Simulation summary

We ran MACE-MPA-0 (machine-learned potential) on trigonal CsGaBiH (space group P3m1) and found that its enthalpy of formation is -0.3 eV/atom.
When P substituting for C in MgFe3C (space group R-3m) (1 in 7) is calculated with PBEsol+DMFT, the maximum PM-phase persistent d-shell moment is 1.106 Bohr magnetons and the max. instantaneous d moment is 1.984 Bohr magnetons.
When monoclinic Li₄Sc₃InTe₈ (space group C2/m) is calculated with hybrid DFT (HSE06), the calculated energy band gap is 0.5 eV.
When the (001) surface of RhAs2 (space group P21/c) (5.6 Å film) is calculated with MS2 (remark: doubtful: it includes the strain energy of another functional's geometry), the γ_surf is 1.2 J m⁻².
We ran vdW-DF on a Ta atom occupying a Zr lattice site in tetragonal ZrNi₂Si₂ (space group I4/mmm) (1 in 5) and found that its average DOS within approximately ±0.4 eV of the Fermi level is 0.601 states/eV per atom.
When Fe substituting for Cu (next to 3 In and 6 Y) in YCuIn (space group P31m) (1 in 9) is calculated with DFT (r2SCAN), the average DOS within approximately ±0.4 eV of the Fermi level is 0.474 states/eV per atom, the spin polarisation of the electronic states near the Fermi level is -7.90 %, the net spin magnetic moment per cell is 2.019 Bohr magnetons and the maximum spin magnetic moment on a single atom is 2.698 Bohr magnetons.
We ran DFT (PBEsol) on a neutral Ca vacancy (site 2 of 2) in monoclinic SrCa₂YSe₄ (space group P2/m) (32-atom cell) and found that its average DOS within approximately ±0.4 eV of the Fermi level is 0.195 states/eV per atom.
When triclinic Pb₃Sn₃S₄Se₂ (space group P1̄) is calculated with HISS (remark: doubtful: the cell's symmetry or starting geometry may have kept it from a lower structure), the calculated widest band gap in the vicinity of the Fermi level is 0.372 eV and the calculated ε(lowest unoccupied) − ε(highest occupied) is 0.372 eV.
We ran hybrid DFT (HSE06) on tetragonal Ca₃MgAg₂ (space group P4/mmm) and found that its calculated energy band gap is 0.0 eV.
When W substituting for Bi in Cu2InBi2Se2O4 (space group I4/mmm) (1 in 8) is calculated with DFT (r2SCAN), the average DOS within approximately ±0.4 eV of the Fermi level is 0.166 states/eV per atom.
We ran BEEF-vdW on the (110) surface of tetragonal Ta₂Ru (space group P4/mmm) (4.5 Å film) (remark: doubtful) and found that its average DOS within approximately ±0.2 eV of the Fermi level is 1.099 states/eV per atom.
When a (101̄1)-oriented film of Ta₆Mo (about 8 Å thick ({653} on the underlying cubic axes)) is calculated with hybrid DFT (HSE06) (remark: doubtful: this k-mesh is coarse for a metal), the work function is 3.9 eV.
We ran v2-sregTM on the (110) surface of tetragonal Pt₃Ni₂Au (space group P4/mmm) (5.8 Å film) and found that its magnetic moment per atom is 0.5 Bohr magnetons per atom.
We ran DFT (r2SCAN) on a neutral Al-on-C antisite (next to 6 Ti) in rhombohedral HfTi₄Al₂C₃ (space group R3̄m) (40-atom cell) and found that its average outward movement of the atoms coordinating the defect site is 0.244 Å and its greatest distance moved by any host atom is 0.244 Å.
We ran r2SCAN+D4 on a neutral F vacancy (site 1 of 3) in monoclinic KTeOF₃ (space group P2₁) (24-atom cell) and found that its calculated widest band gap in the vicinity of the Fermi level is 2.790 eV and its calculated ε(lowest unoccupied) − ε(highest occupied) is 1.306 eV.
When the (110) surface of cubic NiCuAl₂ (space group Fm3̄m) (6.2 Å film) is calculated with DFT (LDA), the average DOS within approximately ±0.2 eV of the Fermi level is 0.395 states/eV per atom.